{"compound": "cadmium telluride (CdTe)", "system": "complex formed by a cadmium monovacancy and a sodium-on-cadmium substitution, charge -1, atom: Te with 1 Te at 2.79 Å, 2 Cd at 2.91 Å and 1 Na at 3.08 Å, 2.4 Å from the defect", "method": "HSE06 ΔSCF on r2SCAN geometries", "remark": "such values missed their lab check, which had only other elements", "ΔEB(Te 3d) relative to the perfect crystal [eV]": 0.37}